Simulation summary

compound	space group	system	functional	result
BaHfO2S	P4/mmm	-	RPBE	volume 18.8 Å³/atom
PbSnTe2	P4/mmm	-	PET-OMat-S (machine-learned potential)	shear modulus (Hill average) 19.25 GPa; Young's modulus (Hill average) 49.39 GPa; elastic constant C11 62.63 GPa; elastic constant C12 42.70 GPa; elastic constant C13 7.98 GPa; elastic constant C33 98.56 GPa
ordered Mg0.5Cd0.25Zn0.25O	P4/mmm	at p = 6 GPa	PBE	calculated band gap 0.22 eV
Nb2MnSi6	C222	-	PBEsol	density of states within about 0.2 eV of the Fermi level 0.254 states/eV per atom; spin polarisation near the Fermi level -57.77 %; largest spin moment on one atom 1.122 μB
YP	Fm-3m	-	LDA	bulk modulus 97 GPa
Ba2LaAl3O9	P-3m1	-	revPBE	calculated band gap 0.00 eV
Ni3Ag3Sn2	Pmm2	-0.5% (010) biaxial strain	PBEsol	volume 15.2 Å³/atom
ordered Ge0.2Si0.8C	I-4	-	PBEsol	hole mass (harmonic mean over directions) 0.468 m_e; shear modulus (Hill average) 179.4 GPa; Young's modulus (Hill average) 420.7 GPa; elastic constant C11 416.6 GPa; elastic constant C12 92.81 GPa